Computed values

| compound | system | method | remark | result |
|---|---|---|---|---|
| Rh_3 on clean monoclinic ZrO2(-111) | best structure from the search, no reaction with the substrate | rev-vdW-DF2 | the same calculation in r2SCAN+rVV10 missed its lab check | formation energy per atom relative to the bulk metal 2.38 eV; binding energy per atom relative to free atoms (positive = bound) 3.73 eV |
| cluster of 3 cobalt atoms on the (101) face of α-cristobalite SiO2 bearing 4.9 silicon-hydrogen bonds per square nanometer | best structure from the search, no reaction with the substrate | r²SCAN+rVV10 | this method missed its lab check; rests on an intact structure that is metastable against reacting with the surface; the flat form may be barely stable, or a saddle; the reference is hcp Co, though this method puts fcc lower | formation energy per atom relative to the bulk metal 2.85 eV |